Calculated properties

formula; symmetry; case; method; median MFP of heat-carrying phonons [nm]; median phonon group velocity (heat-carrying modes) [km s⁻¹]; median lifetime of heat-carrying phonons [ps]
CrCoSe2; Pmm2; at 600 K; r²SCAN+rVV10; 30; 2.1; 13
Ca2Ta2O7; Fd-3m; at 300 K; DFT (r2SCAN); 12; 3.0; 4.3
EuPSe3; P2_1/c; at 300 K; r²SCAN+rVV10; 29; 1.8; 15
WSe2; P-6m2; at 600 K; r²SCAN+rVV10; 71; 2.6; 24